Simulation summary

PET-OMAD-S (machine-learned potential) gives an As<sub>Sb</sub> center (3-fold site) in kagome potassium vanadium antimonide (sublattice concentration 1/15) a substitutional energy of -0.24 eV.
HSE06 predicts that Sc substituting for La in LaZnSbS in R-3m (1 in 8) (remark: doubtful: it includes the strain energy of another functional's geometry) has a substitutional energy of 1.22 eV.
PBEsol gives a vanadium atom occupying a niobium lattice site in cubic NbRhCuIn in F-43m, no. 216 (sublattice concentration 1/8) a substitutional energy of 0.56 eV.
PBEsol gives a Zn<sub>Bi</sub> center in eulytine (bismuth orthosilicate) (sublattice concentration 1/8) a substitutional energy of 2.36 eV.
r²SCAN gives an As<sub>Fe</sub> center in L12 Fe<sub>3</sub>Pt in Pm-3m, no. 221 (sublattice concentration 1/24) (remark: doubtful: the cells may differ in a second way, such as a distortion that only some of them made, so their differences needn't come from the stated change) a substitutional energy of 0.03 eV.
r²SCAN+rVV10 gives an Au<sub>Be</sub> center in trigonal NaLiBe<sub>2</sub>P<sub>2</sub> in P-3m1, no. 164 (sublattice concentration 1/8) (remark: doubtful) a substitutional energy of 1.47 eV.
PBEsol gives an Ag<sub>Ni</sub> center in rhombohedral Ir<sub>4</sub>Ni in R-3m, no. 166 (sublattice concentration 1/7) a substitutional energy of 0.95 eV.
r²SCAN gives Ta substituting for Nb in CsNbCl6 in R-3m (1 in 4) a substitutional energy of -0.56 eV.
r²SCAN predicts that a Cu<sub>Ag</sub> center in rhombohedral Ca<sub>4</sub>AuAg<sub>2</sub> in R-3m, no. 166 (sublattice concentration 1/8) has a substitutional energy of 0.57 eV.
PBEsol gives a Sb<sub>Si</sub> center in tetragonal Ba<sub>2</sub>CuSi<sub>2</sub>O<sub>7</sub> in P-42<sub>1</sub>m, no. 113 (sublattice concentration 1/8) a substitutional energy of 5.58 eV.
PBEsol predicts that As substituting for O (site 5 of 5) in BaIrO3 in C2/c (1 in 18) has a substitutional energy of 3.99 eV.
HSE06 gives a Nb<sub>Zr</sub> center (8-fold site) in hexagonal Zr<sub>5</sub>Ge<sub>4</sub> in P6<sub>3</sub>/mcm, no. 193 (sublattice concentration 1/20) a substitutional energy of 0.25 eV.